Computed values

Within DD-r²SCAN + one-dimensional multiphonon theory with HSE06 coupling, Mn at the La position in hexagonal lanthanum oxide (spin state with total moment 1 μB for defect charge +3 and 2 μB for defect charge +2) (remark: the spin is unsure; may be a broken-symmetry spin state; the host also self-traps holes; such values missed their lab check badly, and real capture can be far faster) is found to have a direct nonradiative multiphonon hole capture cross section at room temperature, initial charge state +2 of 2.8e-18 cm².
Within HSE06 + one-dimensional multiphonon theory, the Ga vacancy in beta-gallium oxide (Ga site with O coordination number 4 and average bond distance 1.84 Å, supercell moment 1 μB for charge 0, 2 μB for charge -1, metastable atomic arrangement for charge 0) (remark: one charge is never the lowest (negative U); may be a broken-symmetry spin state; the carrier changes its orbital on the way; the host also self-traps holes; from an extrapolated curve; other routes probably dominate; such values missed their lab check badly, and real capture can be far faster) is found to have a direct nonradiative multiphonon hole capture cross section at room temperature, initial charge state -1 of 9.9e-15 cm², a direct nonradiative multiphonon hole capture cross section at T = 150 K, initial charge state -1 of 2.2e-14 cm², a direct nonradiative multiphonon hole capture cross section at T = 450 K, initial charge state -1 of 5.8e-15 cm², a hole capture coefficient C$_{p}$ at room temperature by direct multiphonon capture, initial charge state -1 of 6e-08 cm³/s and an apparent activation energy E$_{σ}$ for hole capture at charge -1, from the cross-section near 300 K of -0.03 eV.
Within DD-r²SCAN + one-dimensional multiphonon theory with HSE06 coupling, Pd at the Ga position in gallium nitride (spin state with total moment 2 μB for defect charge +1 and 3 μB for defect charge 0) (remark: from an extrapolated curve; such values missed their lab check badly, and real capture can be far faster) is found to have a direct nonradiative multiphonon hole capture cross section at room temperature, initial charge state 0 of 9e-17 cm².
Pt at the Si position in 4H-silicon carbide [No. 186] (at the h site of Si, total magnetic moment 0 μ_B for q = +2 and 1 μ_B for q = +1) was studied in HSE06 + one-dimensional multiphonon theory (remark: such values missed their lab check badly, and real capture can be far faster), where its direct nonradiative multiphonon hole capture cross section at room temperature, initial charge state +1 equals 2.1e-19 cm², its direct nonradiative multiphonon hole capture cross section at T = 150 K, initial charge state +1 equals 3.1e-20 cm², its direct nonradiative multiphonon hole capture cross section at T = 450 K, initial charge state +1 equals 5.8e-19 cm², its hole capture coefficient C$_{p}$ at room temperature by direct multiphonon capture, initial charge state +1 equals 2e-12 cm³/s and its apparent activation energy E$_{σ}$ for hole capture at charge +1, from the cross-section near 300 K equals 0.07 eV.
The H-O pair ($\mathrm{H_{i}}$–$\mathrm{O_{i}}$) in β-silicon nitride (M$_{tot}$ = 1 μ_B at q = -2, M$_{tot}$ = 0 μ_B at q = -3, metastable state at q = -2) was studied in HISS + one-dimensional multiphonon theory with HSE06 coupling (remark: one charge is never the lowest (negative U); the pair isn't bound at some charges; the repulsion is overstated; such values missed their lab check badly, and real capture can be far faster), where its electron capture cross-section σ$_{n}$ at room temperature via direct multiphonon emission, defect charge q = -2 before capture equals 1e-22 cm².
Re on Hf's site in monoclinic HfO2 [P21/c] (net spin 1 μB at charge -2 and 0 μB at charge -3, in a metastable form at charge -2) was studied in r²SCAN + one-dimensional multiphonon theory with HSE06 coupling (remark: one charge is never the lowest (negative U); such values missed their lab check badly, and real capture can be far faster), where its electron capture cross-section σ$_{n}$ at room temperature via direct multiphonon emission, defect charge q = -2 before capture equals 1.2e-18 cm².
Within HSE06 + one-dimensional multiphonon theory, an interstitial H atom in carbon [No. 227] (spin state with total moment 1 μB for defect charge 0 and 0 μB for defect charge -1) (remark: other routes probably dominate; such values missed their lab check badly, and real capture can be far faster) is found to have an electron capture cross-section σ$_{n}$ at room temperature via direct multiphonon emission, defect charge q = 0 before capture of 5.3e-22 cm², an electron capture cross-section σ$_{n}$ at 150 K via direct multiphonon emission, defect charge q = 0 before capture of 6.8e-22 cm², an electron capture cross-section σ$_{n}$ at 450 K via direct multiphonon emission, defect charge q = 0 before capture of 6e-22 cm², a direct multiphonon rate coefficient for electron capture at room temperature into the defect with initial charge q = 0 of 8.9e-15 cm³/s and a thermal activation energy of σ$_{n}$ near 300 K, electron capture at q = 0 of 0.00 eV.
Tc on Ga's site in InGaZnO4 [P2/m] (with its cations ordered, net spin 1 μB at charge +3 and 2 μB at charge +2) was studied in r²SCAN + one-dimensional multiphonon theory with HSE06 coupling (remark: one charge would lose its carrier to a band; from an extrapolated curve; other routes probably dominate; such values missed their lab check badly, and real capture can be far faster), where its electron capture cross-section σ$_{n}$ at room temperature via direct multiphonon emission, defect charge q = +3 before capture equals 2.8e-19 cm².
Within DD-r²SCAN + one-dimensional multiphonon theory with HSE06 coupling, interstitial F in monoclinic ZrO2 [P21/c] (net spin 1 μB at charge 0 and 0 μB at charge -1, in a metastable form at charge -1) (remark: such values missed their lab check badly, and real capture can be far faster) is found to have an electron capture cross-section σ$_{n}$ at room temperature via direct multiphonon emission, defect charge q = 0 before capture of 8e-22 cm².
A Be substitutional in silicon (spin state with total moment 1 μB for defect charge -1 and 0 μB for defect charge -2) was studied in HSE06 + one-dimensional multiphonon theory (remark: other routes probably dominate; such values missed their lab check badly, and real capture can be far faster), where its electron capture cross-section σ$_{n}$ at room temperature via direct multiphonon emission, defect charge q = -1 before capture equals 6.9e-22 cm², its electron capture cross-section σ$_{n}$ at 150 K via direct multiphonon emission, defect charge q = -1 before capture equals 8e-24 cm², its electron capture cross-section σ$_{n}$ at 450 K via direct multiphonon emission, defect charge q = -1 before capture equals 1.1e-20 cm², its direct multiphonon rate coefficient for electron capture at room temperature into the defect with initial charge q = -1 equals 1.4e-14 cm³/s and its thermal activation energy of σ$_{n}$ near 300 K, electron capture at q = -1 equals 0.18 eV.
Within DD-r²SCAN + one-dimensional multiphonon theory with HSE06 coupling, a Mn substitutional in germanium (spin state with total moment 4 μB for defect charge -1 and 5 μB for defect charge -2) (remark: from an extrapolated curve; other routes probably dominate; such values missed their lab check badly, and real capture can be far faster) is found to have a direct nonradiative multiphonon hole capture cross section at room temperature, initial charge state -2 of 6.4e-24 cm².
Within HSE06 + one-dimensional multiphonon theory, Zn at the Si position in sinoite (disilicon dinitride oxide) (M$_{tot}$ = 3 μ_B at q = +1, M$_{tot}$ = 2 μ_B at q = 0, metastable state at q = 0) (remark: the spin is unsure; near or past the s-wave limit, so it only shows fast capture; such values missed their lab check badly, and real capture can be far faster) is found to have a direct nonradiative multiphonon hole capture cross section at room temperature, initial charge state 0 of 2.1e-14 cm², a direct nonradiative multiphonon hole capture cross section at T = 150 K, initial charge state 0 of 3e-14 cm², a direct nonradiative multiphonon hole capture cross section at T = 450 K, initial charge state 0 of 1.6e-14 cm², a hole capture coefficient C$_{p}$ at room temperature by direct multiphonon capture, initial charge state 0 of 1.6e-07 cm³/s and an apparent activation energy E$_{σ}$ for hole capture at charge 0, from the cross-section near 300 K of -0.02 eV.